formula  case  functional  remark  s-channel spin population in the atom's projector augmented-wave sphere [electrons]  p spin population ρp inside the atom's PAW sphere [electrons]  nd↑ − nd↓ in the atom's PAW sphere [electrons]
a-InGaZnO4 (cooling rate 3 K/ps)  Zn atom (neighbours O at 1.97, 2.02, 2.04 and 2.06 Å; nearest metal Zn at 2.80 Å; 4.6 Å from the defect) at an O vacancy (charge +1; the missing O was bonded to 1 Ga and 3 Zn; nearest metals Ga at 1.8 Å, Zn at 2.1 Å, Zn at 2.9 Å, Zn at 3.1 Å and Ga at 3.3 Å)  r2SCAN  a learned potential made the glass; it may ionize in a larger cell; this form is never the stable one in HSE06  0.004  0.002  0.002